| Compound | Symmetry | Case | Method | Remark | Result |
|---|---|---|---|---|---|
| wurtzite AlN with Mg on 12.5% of the cation sites and Ti on 12.5% of the cation sites | - | stress-free, one quasi-random Al36Mg6Ti6N48 cell | r²SCAN+rVV10 | - | c-axis longitudinal speed of sound under open-circuit conditions 9.71 km s⁻¹ |
| layered hexagonal (held flat) Al0.67Sc0.33N with P on 8.33% of the anion sites | - | stress-free, one quasi-random Al32Sc16P4N44 cell | r²SCAN+rVV10 | not checked against measurements | energy relative to the wurtzite-type (B4) structure 191.5 meV per formula unit |
| a Si dangling bond (backed by three C) near the interface of Al2O3 on 4H-SiC(0001) | - | 0.9 Å into the 4H-SiC from interface 1, the Si face, (0001), of 4H-SiC against Al2O3, total charge 0, reaction: Si• + H2 → Si-H + H | hybrid DFT (HSE06) | one path at one site in one model; a doubtful saddle; no saddle lies above both ends; this method missed its lab check | transition-state energy relative to the isolated neutral dangling bond and gas-phase H2 1.18 eV |
| amorphous InGaZnO4 | - | O atom (bonded to 2 Ga and 1 Zn; 2.93 Å from the defect) at interstitial H (charge -1; as H on metal; nearest metals Ga at 1.6 Å, Zn at 2.0 Å, Ga at 2.8 Å, In at 3.0 Å and Ga at 3.3 Å) | DFT (r2SCAN) | such values missed their lab check; a learned potential made the glass; usually not the lowest form at this charge; includes a lasting rearrangement of the glass; the sign means little, as η is near 1 | ¹⁷O QCC (C_Q) -4.12 MHz; EFG tensor asymmetry 0.98 |
| amorphous phase of In-Ga-Zn-O with 10:1:1 cation stoichiometry | - | O atom (bonded to 4 In; 3.66 Å from the defect) at interstitial H (charge -1; as a hydroxyl; nearest metals In at 2.6 Å, Ga at 2.6 Å, Ga at 2.8 Å, In at 2.8 Å and In at 3.1 Å) | LAK on r²SCAN geometries | such values missed their lab check; a learned potential made the glass; it may ionize in a larger cell; metals trap two of the electrons, and in HSE06 such forms are almost never as stable as charge +1; includes a lasting rearrangement of the glass | ¹⁷O QCC (C_Q) 2.18 MHz |
| uncovered (110) face of tungsten | - | Cl atom (bonded to 3 W of the surface) of reacted MoO2Cl2 (split into ClMoO2 (on W) and Cl (on W)), surface concentration Γ = 0.88 nm⁻² | r²SCAN ΔSCF on r²SCAN+rVV10 geometries | its lab check passed, but had no case like this; other products may be lower | Cl 2p3/2 XPS peak position on a Fermi-referenced binding-energy scale calibrated with one measured line 199.55 eV |
| Rh | Fm-3m | Cl_i diffusion, exposed to Cl2 at 1 bar, extrapolated from infinite dilution, ignoring compound formation | PBEsol + harmonic transition-state theory on rescaled r²SCAN geometries and vibrations | not checked against measurements; the small cell strains the interstitial, raising its energy; the small cell strains the saddle, raising its energy | log10 permeability in atoms/(m·s) at 100 °C -75.2; log10 permeability in atoms/(m·s) at 400 °C -33.8; log10 permeability in atoms/(m·s) at 800 °C -14.6 |
| Ru | P63/mmc | close-packed steps (A and B in turn) on the (0001) surface, unreconstructed, one layer high, from the vicinal (01-14) surface with terraces 4.7 Å wide, mean of two alternating steps | RPBE on rescaled PBEsol geometries | such dipoles came out smaller than the few measured ones | step-induced dipole moment μ per edge repeat (μ > 0 lowers the work function) 0.176 D |
| surface reaction CH2N(CH2)CHC* → CH2N(CH)CHC* + H* on the Ni-terminated δ-Ni2Si(100) surface (axes b < a < c) | - | - | optB88-vdW//rev-vdW-DF2 | the same calculation in rev-vdW-DF2 missed its lab check | ETS − EIS, with the adsorbed reactant as initial state 0.86 eV |
| WSi2 | - | step along [1-11] on the (110) surface, C11b structure, unreconstructed, one layer high, from the vicinal (2 1 -1) surface with terraces 5.9 Å wide, third lowest-energy edge termination in PBEsol at midway chemical potentials, whose least coordinated atom is W with 5 neighbours, with 1 fewer Si atom per period than the crystal and its terraces would have | DFT (PBEsol) | the same calculation in r2SCAN+rVV10 missed its lab check | E_step per period (μ halfway between the pure-element limits) 1955 meV; step line energy at the midpoint of the chemical potential range bounded by the pure elements 432.6 meV/Å; step formation energy per period in the W-rich limit (μ_W of pure W) 1619 meV; step formation energy per period in the Si-rich limit (μ_Si of pure Si) 2290 meV |
| amorphous In-Ga-Zn oxide (In:Ga:Zn = 3:1:2) | - | Zn atom (bonded to 4 O; 3.58 Å from the defect) at an O vacancy holding one H (charge -1; as H on metal; the missing O was bonded to 3 In and 1 Zn; nearest metals Zn at 1.7 Å, In at 2.1 Å, In at 2.4 Å, In at 2.5 Å and In at 3.5 Å) | LAK on r²SCAN geometries | such values missed their lab check; a learned potential made the glass; it may ionize in a larger cell; metals trap two of the electrons, and in HSE06 such forms are almost never as stable as charge +1 | C_Q(⁶⁷Zn) -26.3 MHz |
| Mo + Pt system (two neutral atoms in free space) | - | projectile: Mo, target: Pt at rest, energy: lab frame, scattering: classical, potential: repulsive part, state: lowest found | scalar-relativistic r²SCAN | not checked against measurements | cross-section for nuclear stopping at an energy of 149 eV 327 eV Å²; cross-section for nuclear stopping at an energy of 448 eV 662 eV Å²; cross-section for nuclear stopping at an energy of 1492 eV 1320 eV Å²; cross-section for nuclear stopping at an energy of 4476 eV 2210 eV Å² |
| Me-amd* + SiCl3* formation from SiCl3N(C(CH3)(NCH3))(CH3)* on (100)-oriented, Co/Si-terminated CoSi | - | Me-amd: N,N'-dimethylacetamidinate | optB88-vdW//rev-vdW-DF2 | the same calculation in rev-vdW-DF2 missed its lab check; DFT didn't follow the whole path | apparent activation barrier, referenced to the gas-phase reactant -1.13 eV |
| bixbyite In2O3 | Ia-3 | Mg on In's site, C2-symmetric In site, charge +1, no free-carrier scattering, 1e20 defects/cm³ | HSE06 (partly with r²SCAN force constants) + T-matrix and Boltzmann transport | the same calculation in r2SCAN missed its lab check on dopants that give free carriers; the defect's scattering is probably a little low | phonon thermal conductivity at room temperature with defect-induced force-constant changes but no mass difference 11.3 W/m-K |
| hydroxylated m-ZrO2(-111), bridging OH coverage 4.5 nm⁻² | - | reaction O-H* + MoO2Cl2 → O-MoO2Cl* + HCl at a full inhibitor layer of (dimethylamino)trimethylsilane (bound by SiMe3(NMe2) + H* → SiC3H9* + C2H7N; 3.0 per nm²), less one molecule per cell,, surface cell area 1.33 nm², p = 10 Pa | transition-state theory on rev-vdW-DF2//r²SCAN+rVV10 | not checked against measurements; from a constrained structure, not a true saddle; the products lie above the transition state; with estimated vibrations | log10 of the net rate per site in s⁻¹ at 250 °C, ignoring competing reactions 4.2; log10 of the net rate per site in s⁻¹ at 400 °C, ignoring competing reactions 4.2; log10 of the net rate per site in s⁻¹ at 550 °C, ignoring competing reactions 4.1 |
| polar orthorhombic (Pca21) HfO2 | - | (111) growth plane, -2% biaxial strain | DFT (r2SCAN) | not checked against measurements | theoretical E_gap 4.98 eV |